Calculated properties

formula	symmetry	system	method	result
Sr<sub>2</sub>Fe<sub>2</sub>O<sub>5</sub>	#69	-	r²SCAN+U	bulk modulus 122 GPa
ZrTi7N8	Fm-3m	dilute P solute	r²SCAN	solution energy of P on the N site 0.70 eV; N-site substitutional solution enthalpy of P at solute saturation 2.83 eV; change in supercell volume on replacing one nitrogen atom with phosphorus 11.3 Å³